Task: estimate the PBE result for Al$_4$AgPd [P4/mmm, #123].
Answer: density of states N(E) averaged over approximately E$_F$ ± 0.2 eV 0.328 states/eV per atom

Q: What does r2SCAN give for B1 RbF?
A: The bulk modulus B is 30 GPa.
In the lab, RbF (Fm-3m) shows a bulk modulus of 27.3 GPa (298 K).

Task: estimate the MACE-MPA-0 (machine-learned potential) result for Fe2CoNi [P2/m].
Answer: lowest zone-center optical phonon frequency (negative if imaginary) 97.27 cm⁻¹

Task: estimate the PET-OMAD-S (machine-learned potential) result for In$_3$Lu [Pm$\bar{3}$m, #221].
Answer: bulk modulus B 62 GPa

Q: What does PW91 give for rutile VO2 [P42/mnm] (spins ferromagnetic)?
A: The density of states N(E) averaged over approximately E$_F$ ± 0.4 eV is 0.548 states/eV per atom, the near-E$_F$ spin polarization is 86.83 % and the largest local magnetic moment (spin contribution) is 1.028 μB.

Task: estimate the PBE result for ordered In$_{0.5}$Ga$_{0.5}$N [R3m, #160].
Answer: cell volume per atom 14 Å³/atom

Q: What does GFN1-xTB (tight binding) give for NbMoS2Se2 [R3m]?
A: The density of states N(E) averaged over approximately E$_F$ ± 0.2 eV is 0.782 states/eV per atom, the arithmetic mean of the Voigt and Reuss shear moduli is 19.23 GPa, the Young's modulus (Voigt–Reuss–Hill average) is 51.40 GPa, the single-crystal elastic constant C11 is 119.8 GPa, the single-crystal elastic constant C12 is 34.79 GPa and the single-crystal elastic constant C13 is 17.13 GPa.

Q: What does PET-MAD-S 1.6 (machine-learned potential) give for HgCu$_2$SiS$_4$ [I$\bar{4}$, #82]?
A: The lowest zone-center optical phonon frequency (negative if imaginary) is 46.20 cm⁻¹.

Q: What does LDA give for TiSiO4 [P-6m2] (+2% uniaxial strain along [1-100])?
A: The E(ε) − E(0) is 2.026 meV/atom and the axial stress under uniaxial loading (tensile positive) is 1.613 GPa.

Task: estimate the r2SCAN result for W2MoSi6 [C2/m] (+1% biaxial strain in the (010) plane).
Answer: longest Si–neighbour distance in the first coordination sphere 2.647 Å and relative change in the (010) interplanar spacing -0.466 %

Task: estimate the PBEsol0 result for Al$_2$ScBiO$_6$ [I$\bar{4}$2m, #121].
Answer: calculated lowest direct bandgap 4.439 eV

Task: estimate the r2SCAN result for SiO$_2$ [P6$_4$22, #181] (+3% [1$\bar{1}$00] uniaxial strain) (remark: doubtful).
Answer: directionally averaged hole effective mass (harmonic mean) 2.528 m0 and E(ε) − E(0) 5.206 meV/atom

Q: What does PBEsol give for Ti$_2$ZrPb$_3$O$_9$ [Pm, #6] (ε$_{biax}$ = +3.6% in the (001) plane, all other strains zero) (remark: doubtful)?
A: The directionally averaged hole effective mass (harmonic mean) is 0.648 m0.

Q: What does GFN1-xTB (tight binding) give for a nanosheet of MoNbS$_3$Se (uniaxial Δa/a$_0$ = -0.75%, with a the shortest lattice vector)?
A: The density of states N(E) averaged over approximately E$_F$ ± 0.2 eV is 0.810 states/eV per atom, the E(ε) − E(0) is 0.277 meV/atom and the uniaxial stress as force per unit width (positive for tension) is -0.501 N/m.

Q: What does PBE give for VZrC$_2$ [R$\bar{3}$m, #166]?
A: The formation energy is -0.6 eV/atom.

Q: What does LDA give for Ni$_2$Al$_3$ [R$\bar{3}$m, #166] (biaxial ε$_∥$ = +3%, (11$\bar{2}$0) plane)?
A: The density of states N(E) averaged over approximately E$_F$ ± 0.2 eV is 0.654 states/eV per atom.